Simulation summary

single oxygen vacancy flanked by 2 N that substitute for 2 O, near the interface of amorphous Al₂O₃ on amorphous InGaZnO₄, distance from interface 2 into the amorphous Al₂O₃: 0.4 Å | hybrid DFT (HSE06) (remark: one site in one model; involves a charge at which two N have bonded as N2 or its anion; this method missed its lab check) | isotropic 14N hyperfine parameter at the most spin-polarized atom in charge state +5: 24.9 MHz
H_i at the Si₃N₄/Al₀.₂₅Ga₀.₇₅N interface for both polarities of Al₀.₂₅Ga₀.₇₅N, z = 2.0 Å into the Al₀.₂₅Ga₀.₇₅N from interface 2, Al₀.₂₅Ga₀.₇₅N N face (000-1) against Si₃N₄, coordination 1 N (q = +1) and 3 Al (q = -1) | hybrid DFT (HSE06) (remark: one site in one model; this method missed its lab check) | isotropic 14N hyperfine parameter at the most spin-polarized atom in charge state 0: 14.8 MHz
N on O's site with added H near the interface of amorphous Al2O3 on β-Ga2O3(-201), 3.3 Å into the β-Ga2O3 from interface 1 | hybrid DFT (HSE06) (remark: one site in one model; the passivant doesn't stay bonded at the defect; its depth differs with its charge; this method missed its lab check) | isotropic 14N hyperfine parameter at the most spin-polarized atom in charge state +4: 32.4 MHz
O interstitial defect near the Al₂SiO₅–GaN(0001) interface, 0.0 Å into the amorphous Al2SiO5 from interface 2, the N face, (000-1), of GaN against Al2SiO5, bonded to 1 Al + 3 Ga at charge +2, bonded to 1 Ga + 2 Si at charge -2 | hybrid DFT (HSE06) (remark: one site in one model; this method missed its lab check) | isotropic 14N hyperfine parameter at the most spin-polarized atom in charge state -1: 38.2 MHz
substitutional nitrogen (N_O) near the interface in an amorphous Al₂O₃-on-InGaZn₄O₇ stack, both layers amorphous, 2.2 Å deep in the a-InGaZn₄O₇ layer measured from interface 1, bonded to 4 Zn | hybrid DFT (HSE06) (remark: one site in one model; this method missed its lab check) | isotropic 14N hyperfine parameter at the most spin-polarized atom in charge state +2: 41.7 MHz
N on O's site near the interface of SiO2 on the polar faces of GaN, 2.6 Å into the amorphous SiO2 from interface 2, the N face, (000-1), of GaN against SiO2, at a site bonded to 2 Si | hybrid DFT (HSE06) (remark: one site in one model; this method missed its lab check) | isotropic 14N hyperfine parameter at the most spin-polarized atom in charge state +2: 43.5 MHz